First-principles data

Crystal	Symmetry	System	Method	Remark	Result
gaseous Hf(OEt)4	-	name: tetraethoxohafnium	binary-encounter-Bethe (BEB) theory on G0W0 levels//ωB97X-D3(BJ)	not checked against measurements	maximum total electron ionization cross section σ_max 35.7 Å²; electron energy at the ionization cross section maximum 78 eV
clean p(2×2)-reconstructed Si0.5Ge0.5(100) surface with asymmetric dimers	-	Ta atom (bonded to 5 Cl, and to Ge of the surface) of intact adsorbed TaCl5, at a coverage of 0.82/nm²	r2SCAN on r2SCAN+rVV10 geometries	one random arrangement of the alloy; partly dissociated, with a bond stretched by over 18%; less sure, as electrons probably drifted into a level that the hole pulls down	final-state Bader charge of Ta, including the core-hole charge 1.82 e; increase in the adsorbate's Bader electron population with the core hole (an overestimate of the charge transfer) 0.79
3C-SiC	F-43m	beryllium substituting for silicon, 3C polytype, charge 0, spin 1, about C2v symmetry, nucleus: Be with 2 C at 1.78 to 1.79 Å, part of the defect, 2.11 Å from the atom with the most spin	r2SCAN on HSE06 geometries	-	A_iso(⁹Be) 4.47 MHz; axial hyperfine constant (A∥ − a_iso)/2 of the ⁹Be nucleus 0.72 MHz; beryllium-9 nuclear quadrupole coupling constant (NQCC) -1.48 MHz; Voronoi spin population of the atom 0.112 electrons
antipolar orthorhombic (Pbca) HfO2 with La on 3.12% of the cation sites and P on 3.12% of the cation sites	-	stress-free, one quasi-random Hf30LaPO64 cell	r2SCAN	not checked against measurements	smallest pseudocubic lattice constant 5.025 Å; median of the three pseudocubic lattice parameters 5.103 Å; longest pseudocubic axis 5.260 Å
the transition state of the gas-phase ligand exchange ReCl5 + SiH2I2 → ReCl4I + SiH2ClI	-	triplet path	ωB97X-V	-	magnitude of ν_imag 122 1/cm; Hirshfeld fragment charge (first reactant) -0.04 e; net spin population on the first reactant fragment 1.96
Ni3Si	Pm-3m	dissolved Sn, rich limits set by the pure elements or spontaneous vacancies, ignoring other compounds	r2SCAN	not checked against measurements; a lower, disordered structure isn't counted; this route is in doubt	equilibrium interstitial diffusion activation energy Q in the Ni-rich limit, measured from its lowest-energy site 7.31 eV; equilibrium interstitial diffusion activation energy Q in the Si-rich limit, measured from its lowest-energy site 5.78 eV
initially unpassivated ZrN(100) with fluorine adsorbed to an areal density of 28.6 atoms/nm²	-	0.84 nm² slab cell	r2SCAN+rVV10	a rebuilt layer, which a real surface needn't reach; its electronic state is in doubt; the slab may be too thin	⟨q_Bader⟩ before modification, surface Zr sites taking up 1 added F 1.91 e; mean Bader charge of surface Zr bonded to 1 added F, after modification 2.20 e; mean d(Zr–N) of intact back bonds, pre-modification, surface Zr receiving 1 added F 2.288 Å; mean bond distance from surface Zr carrying 1 added F to its back-bonded N neighbours, intact bonds, after modification 2.280 Å
the aqueous cleavage of the Si-H bond of SiH2(NH2)-H (a cluster model of hydrogen-rich nitride or polysilazane) by OH⁻	-	3 further explicit waters, etchant at 1 mol/L, associative path	ωB97M-V/SMD//B3LYP-D4	this method missed its lab check	free energy of adduct intermediate IM3 with respect to the isolated reactants at 25 °C 9.5 kJ mol⁻¹; Gibbs free energy change at 25 °C on going from the separated reactants to transition state 4 (breaking of the Si-H bond) 39.2 kJ mol⁻¹; relative Gibbs energy of intermediate 4 with respect to the separated reactants, with the bond broken and a new group attached to the center, at 25 °C 7.2 kJ mol⁻¹; Gibbs energy of the fifth transition state relative to the separated reactants (Si-N breaks and 2 H transfers, 25 °C) 15.4 kJ/mol; ΔG(separated reactants → product complex) at 25 °C -78.2 kJ mol⁻¹
amorphous oxide with a metal composition of In:Ga:Zn = 5:1:3	-	Ga atom (bonded to 4 O; 3.25 Å from the defect) at an O vacancy holding one H (charge -1; as H on metal; the missing O was bonded to 2 In, 1 Ga and 1 Zn; nearest metals Ga at 1.8 Å, In at 2.1 Å, In at 2.2 Å, Zn at 2.2 Å and In at 3.5 Å)	HSE06 on r2SCAN geometries	such values missed their lab check; a learned potential made the glass; it may ionize in a larger cell; metals trap two of the electrons, and in HSE06 such forms are almost never as stable as charge +1	⁷¹Ga quadrupole coupling constant (C_Q) 13.9 MHz
amorphous ternary oxide containing indium and gallium in a mole ratio of 2 to 1	-	O atom (bonded to 1 In and 2 Ga; 2.70 Å from the defect) at interstitial H (charge -1; as H on metal; nearest metals Ga at 1.6 Å, In at 2.1 Å, Ga at 3.0 Å, Ga at 3.1 Å and Ga at 3.4 Å)	r2SCAN	not checked against measurements; a learned potential made the glass; usually not the lowest form at this charge; without the cell's charged background, about 0.2 eV higher per unit of positive charge; with the core hole its sign may differ	O 1s binding energy shift without final-state effects, relative to the O average in the defect-free film -0.17 eV; initial-state chemical shift of the O 1s XPS binding energy from the same atom's defect-free value -0.14 eV
zinc-blende BN	-	boron-on-nitrogen antisite, charge +1, spin 1/2, about Cs symmetry, nucleus: B with 4 N at 1.55 to 1.59 Å, 3.85 Å from the atom with the most spin	HSE06	the ground state is unsure	CQ(¹¹B) 0.53 MHz; asymmetry parameter η 0.17; Voronoi spin population of the atom 0.014 electrons; spin-up minus spin-down s occupation in the atom's PAW sphere 0.002 electrons; spin-up minus spin-down p occupation in the atom's PAW sphere 0.011 electrons
dangling bond of O3≡Si• type near the SiO2/Si0.75Ge0.25(001) interface (Si0.75Ge0.25 strained to Si)	-	3.6 Å into the amorphous SiO2 from interface 2, total charge 0, reaction: Si• + H2S → Si-SH + H	LC-ωPBE	one path at one site in one model; not checked against measurements	activation barrier in the forward direction 0.27 eV; ETS − EFS 0.25 eV; energy difference between final and initial states, E_f − Ei 0.02 eV
amorphous ternary oxide containing gallium and zinc in a mole ratio of 1 to 5	-	Zn atom (bonded to 4 O at 1.95 to 2.00 Å), quenched sample no. 3, free of defects	LAK on r2SCAN geometries	such values missed their lab check; a learned potential made the glass	zinc-67 quadrupolar coupling C_Q -19.0 MHz
near-interface V_Ga at HfO2/GaN(0001)	-	d = 3.5 Å into GaN from interface 1, the (0001) (Ga-polar) face of GaN against HfO2, 4-fold N coordination, Fermi level at the GaN valence-band maximum, vs. α-Ga	r2SCAN	one site in one model; the defect moves or rebonds away from this site; includes a wider rearrangement of the stack; not converged with the cell's size; an unsure charge correction; not checked against measurements	formation energy of the +4 charge state 4.03 eV
aqueous [Fe(C7H4O3)(H2O)4]⁺	-	octahedral, sextet, ligand bound by 1 carboxyl O and 1 phenolic O; ligand, in any protonation state: salicylate	ωB97M-V/SMD//B3LYP-D4 with 12 explicit outer waters	-	combined IAO charge of all outer-sphere H2O molecules 0.44 e
reactant complex of the gas-phase abstraction Sc(Me-amd)3 + OH → Sc(CH3NC(CH3)NCH2)(Me-amd)2 + H2O	-	doublet; Me-amd: N,N'-dimethylacetamidinate	PBE0-D3(BJ)//ωB97X-D3(BJ)	not checked against measurements	enthalpy at 298 K with respect to the infinitely separated reactants -135.4 kJ mol⁻¹
an interstitial O2 molecule in amorphous In-Ga-Zn oxide (In:Ga:Zn = 2:1:3)	-	Fermi level at the conduction band minimum, against O2 gas	r2SCAN	a learned potential made the glass; not checked against measurements, and a related check on crystals missed; without dispersion	site-to-site standard deviation of the formation energy E_f in the 0 charge state (sites beside voids) 0.48 eV; site-to-site standard deviation of the formation energy E_f in the -1 charge state (sites beside voids) 0.34 eV
α-cristobalite SiO2(101) with 4.9 single silanols per nm²	-	band of the torsion of OH bonded to Si (one mode per cell) at the reacting site before the step O-HfCl3* + tBuOH → O-HfCl2(OtBu)* + HCl (earlier: HfCl4 binds at O-H and loses Cl as HCl), 1.6 nm² cell	r2SCAN+rVV10	such values missed their lab check in r2SCAN+rVV10	harmonic frequency ω 509 1/cm; harmonic wavenumber with deuterium substituted for hydrogen 369 1/cm
single Cl-for-O substitution in amorphous-phase Ga2O3	-	3-fold O site, pre-defect bonds to Ga of 1.79/1.86/1.98 Å	HSE06	a learned potential made the glass; not checked against measurements; one site in one model	reaction energy Er for occupying the vacant O site from ½Cl2 (charge state going from 0 to +1, electron chemical potential at the CBM, negative if downhill) 0.00 eV
5-cation-layer CeO2(111) slab (fluorite, Fm-3m) in vacuum	-	3 O replaced by NH on each surface per 51 Å² cell	r2SCAN+rVV10	not checked against measurements	average nearest-neighbour bond length in cation plane 1 counted inwards from the surface (mean of upper and lower faces) 2.371 Å; average nearest-neighbour bond length in cation plane 2 counted inwards from the surface (mean of upper and lower faces) 2.350 Å; average nearest-neighbour bond length in cation plane 3 counted inwards from the surface (mean of upper and lower faces) 2.350 Å
H adatoms on the stepped Rh(211) surface	-	H at 1.4 at./nm², strongest binding site	rev-vdW-DF2	-	perpendicular height of hydrogen measured from the outermost atoms of the clean surface 1.07 Å; shortest d(H–Rh) 1.76 Å; partial charge on H from Bader analysis -0.16 e
H/AlN(000-1)	-	reaction Mg(C5H5)2(g) + H* → MgC5H5* + C5H6(g) (exchange with a surface group; the molecule's C atom bonds to the surface group's H atom, and the rest of the molecule stays on the surface) at a surface N atom, 75% H coverage of the top-layer atoms, lateral cell area 1.00 nm²	HSE06-D3(BJ)//r2SCAN+rVV10	not checked against measurements; crowded by its periodic images	barrier height referenced to the adsorbed state 1.43 eV; transition-state energy relative to the separated reactants 0.11 eV; reverse reaction barrier relative to the adsorbed product state 1.14 eV
beta-Si3N4	P63/m	magnesium substituting for silicon complexed with hafnium substituting for silicon, charge -1, spin 1/2, about Cs symmetry, nucleus: N with 3 Si at 1.75 to 1.77 Å, 2.86 Å from the atom with the most spin, mean of 2 alike	DD-PBE0 on HSE06 geometries	-	¹⁴N Fermi contact hyperfine constant 6.74 MHz; ¹⁴N anisotropic hyperfine constant b (A∥ = a + 2b) 4.50 MHz; e²Qq/h (¹⁴N) -1.44 MHz; Voronoi spin population of the atom 0.078 electrons
amorphous oxide with a metal composition of In:Ga:Zn = 1:2:1	-	O atom (bonded to 1 In, 1 Ga and 2 Zn; 3.43 Å from the defect) at interstitial H (charge -1; as a hydroxyl; nearest metals Ga at 2.5 Å, Ga at 2.5 Å, Ga at 2.8 Å, In at 2.8 Å and In at 3.0 Å)	LAK on r2SCAN geometries	such values missed their lab check; a learned potential made the glass; it may ionize in a larger cell; metals trap two of the electrons, and in HSE06 such forms are almost never as stable as charge +1; includes a lasting rearrangement of the glass; the sign means little, as η is near 1	nuclear quadrupole coupling constant C_Q of ¹⁷O -3.49 MHz
Mo-N bond-breaking reaction in wet etching of an oxidized molybdenum nitride surface (modeled as the cluster MoO2(OH)-NHMoO2OH) by aqueous HF2⁻	-	3 added explicit waters, c(etchant) = 1 mol/L, via initial addition of the new group to the metal	ωB97M-V/SMD//B3LYP-D4	this method missed its lab check; another path, with a much lower barrier, may be taken instead; the metal has fewer neighbors than in many solids, so may react far more easily than its film; the metal may hold too few waters; ωB97M-V's barriers on metals are below measured ones; forms with a further bridge, which can be much lower, were left out	maximum Gibbs energy rise from the reactants or any minimum to a later transition state at 25 °C 20.9 kJ mol⁻¹; log10 of the Eyring rate constant per bond (s⁻¹) at 25 °C and 1 M etchant 9.1
amorphous oxide with a metal composition of In:Ga:Zn = 4:1:1	-	Ga atom (neighbours O at 1.89, 1.91, 1.93 and 2.05 Å; nearest metal Ga at 2.86 Å; 1.9 Å from the defect) with the most spin in its sphere at an O vacancy with one H 2.0 Å away (charge 0; as H on metal; the missing O was bonded to 3 In and 1 Zn; the metals nearest to the vacant site are In at 1.9 Å, Ga at 1.9 Å, In at 2.5 Å, In at 3.0 Å and Zn at 3.0 Å)	r2SCAN	a learned potential made the glass; the structure isn't a minimum in HSE06; it may ionize in a larger cell; this form is never the stable one in HSE06	s-like net spin within the atom's PAW radius 0.060 electrons; on-site p spin magnetisation within the PAW radius 0.079 electrons; nd↑ − nd↓ in the atom's PAW sphere 0.010 electrons
intermetallic Os2Al3	I4/mmm	isolated 1.76 nm thick (110) slab, number of atomic layers N = 8	r2SCAN	not checked against measurements	energy ΔE above the bulk crystalline phase (T = 0 K) 0.230 eV per atom; effective surface energy γ_eff at 0 K (excess energy per nominal area) 2.37 J/m²
the aqueous equilibrium [Cr(H2O)6]³⁺ + Br⁻ ⇌ [CrBr(H2O)5]²⁺ + H2O	-	-	PBE0-D3(BJ)/SMD//B3LYP-D4 with 12 explicit outer waters	the same calculation in ωB97M-V/SMD missed its lab check; the method's mean absolute error on like measurements is 3.3 log units	log K for binding at 25 °C -2.3
SrTiO3 in non-crystalline form	-	reaction Ti-O + NH3 → Ti-NH2 + H-O of one molecule with one Ti-O bond, at one 1.78 Å bond picked as typical, with the attacked Ti bonded to 4 O, and the leaving O to 1 Ti and 3 Sr at angles of 99°, 108° and 133° to the bond, before the molecule comes	r2SCAN+rVV10	a learned potential made the glass	partial charge of the attacked titanium from Bader analysis 2.15 e; Bader charge q(O) of the leaving atom -1.27 e
a-Al2O3/a-InGaZnO4 stack	-	Zn atom (bonded to 4 O at 1.97 to 2.03 Å; 1.9 Å from the defect's centre; 4.1 Å into the amorphous InGaZnO4 from the interface) at an O vacancy (charge +2; 3.9 Å into the amorphous InGaZnO4 from the interface) in a stack	r2SCAN ΔSCF on HSE06 geometries	atoms' shifts narrowly missed their lab check; one small model of the interface; includes a wider rearrangement of the stack; an unsure alignment	Zn 2p chemical shift from the average binding energy in the bulk-like region of the amorphous InGaZnO4 in the absence of the defect 0.58 eV
InGaZnO4 in non-crystalline form	-	reaction Zn-O + H2S → Zn-SH + H-O of one molecule with one Zn-O bond, one representative bond (d = 1.92 Å), attacked Zn with 4 O neighbours, leaving O with 1 Ga, 1 Zn and 1 In neighbours at 110° and 113° to the bond	r2SCAN+rVV10	barely checked against measurements; a learned potential made the glass; other bonds change too; probably about 0.2 eV too low, to judge by coupled cluster on molecules; the search is unsure in glasses with a metal	TS energy (relative to the isolated molecule and bare glass) 4.04 eV; barrier to reaction from the molecule's energetically most favourable state beside the bond 0.35 eV
LaF3 (0001)	-	ligand transfer F* + SiF2Cl2 → Cl* + SiF3Cl, which hands Cl to a top La atom (originally bonded to 9 F), 1.33 nm² slab cell	transition-state theory on RPBE//r2SCAN+rVV10	r2SCAN+rVV10 missed its lab check on barriers; a higher saddle may lie on the way; other bonds change too; the saddle covers only a later part of the step	log10 of the reaction rate per free site (s⁻¹) from the gas at 1 Torr and 150 °C -7.5; log10 of the reaction rate per free site (s⁻¹) from the gas at 1 Torr and 250 °C -6.0; log10 of the reaction rate per free site (s⁻¹) from the gas at 1 Torr and 350 °C -5.0